First-principles data

| Crystal | Case | Functional | Remark | Result |
|---|---|---|---|---|
| MgZnO2 (Pmc21) with Ce on 6.25% of the Mg sites (1.3×10²¹ cm⁻³) | ordered alloy, periodic array of neutral dopants, at the undoped r2SCAN lattice, no spin-orbit coupling | LAK on r2SCAN geometries | not checked against measurements | electron Fermi energy (EF − Ec) from the unperturbed host band structure at the same carrier concentration 1.084 eV; D(EF) for rigid bands of the pure host at matched electron density 2.3e+21 per eV per cm³ |
| amorphous In-Ga-Zn-O (In:Ga:Zn = 2:3:1) | O atom (neighbours Ga at 1.84 Å (which has 4 O), In at 2.10 Å (5 O), In at 2.18 Å (6 O)), non-defective cell, melt-quench realization 8, spectrum broadened by 1 eV, photon energies calibrated using the experimental ZnO peak | r2SCAN with half a core hole | not checked against measurements; a learned potential made the glass | cross section at the 1st of 4 maxima in the O K-edge NEXAFS spectrum 1.26 Mb; O K-edge XANES peak height (absolute cross section, 2nd of 4 peaks) 0.78 Mb; O K-edge XANES intensity at the top of peak 3 of 4 (as a cross section) 0.90 Mb; oxygen K-edge X-ray absorption cross section at peak 4 of 4 0.52 Mb |
| aqueous species TiF4(OH)(H2O)²⁻ | octahedral, S = 1/2 | B3LYP-D4/C-PCM with no outer waters | - | shortest bond distance d(Ti–F) 1.930 angstrom; longest Ti–F bond 2.016 angstrom; Ti–OH bond length 1.991 angstrom; Ti–Ow bond distance 2.385 angstrom |
| hafnon (hafnium silicate) | P_{Si}–Y_{Hf}, charge -1, spin 1/2, about C1 symmetry, nucleus: Hf with 8 O at 2.08 to 2.28 Å, 3.45 Å from the atom with the most spin | hybrid DFT (HSE06) | this charge is never the stable one; the isotropic part lacks core polarization | ¹⁷⁷Hf principal hyperfine coupling constant (smallest in magnitude) -6.50 MHz; ¹⁷⁷Hf principal hyperfine coupling constant (middle by magnitude) -7.29 MHz; ¹⁷⁷Hf principal hyperfine coupling constant (largest in magnitude) -7.36 MHz |